{"compound": "amorphous InGaZnO4", "system": "O atom (of a hydroxyl; neighbours Zn at 1.95 Å (which has 4 O), In at 2.11 Å (6 O), In at 2.41 Å (6 O); H at 0.979 Å; 0.98 Å from the defect) at interstitial H (charge +1; as a hydroxyl; nearest metals Zn at 2.3 Å, Zn at 2.5 Å, In at 2.5 Å, In at 2.6 Å and In at 2.8 Å), broadening of 1 eV, energy axis shifted so the ZnO peak matches experiment", "method": "r2SCAN with a full core hole", "remark": "such values missed their lab check; a learned potential made the glass", "rising-edge energy at 0.25 Mb in the O K-edge absorption spectrum [eV]": 533.50, "centroid energy of the O K-edge absorption spectrum between 528 and 548 eV [eV]": 539.62, "O K-edge XAS peak position (1st of 3 peaks) [eV]": 536.3, "O K-edge XAS peak position (peak 2 of 3) [eV]": 539.4, "O K-edge absorption peak energy (3rd of 3 peaks) [eV]": 543.2}